[r2SCAN] Sr4GeSi (R-3m): band gap pressure coefficient = -43.8 meV/GPa, calculated hydrostatic deformation potential of the gap (dE_g/dlnV) = 1.33 eV, calculated V(∂E_g^dir/∂V) = 1.33 eV, inverse volume compressibility = 30.5 GPa
[r2SCAN] Ti2Mn2RhIrGe2 (#115): band gap pressure coefficient = 4.1 meV/GPa, calculated hydrostatic deformation potential of the gap (dE_g/dlnV) = -0.95 eV, calculated V(∂E_g^dir/∂V) = -0.89 eV, inverse volume compressibility = 231 GPa
[r2SCAN] Zn2VN3 (#36): band gap pressure coefficient = -1.5 meV/GPa, calculated hydrostatic deformation potential of the gap (dE_g/dlnV) = 0.26 eV, calculated V(∂E_g^dir/∂V) = 0.31 eV, inverse volume compressibility = 171 GPa
[r2SCAN] BaSr4Au2O8 (#139): band gap pressure coefficient = 7.7 meV/GPa, calculated hydrostatic deformation potential of the gap (dE_g/dlnV) = -0.76 eV, calculated V(∂E_g^dir/∂V) = -0.76 eV, inverse volume compressibility = 98.5 GPa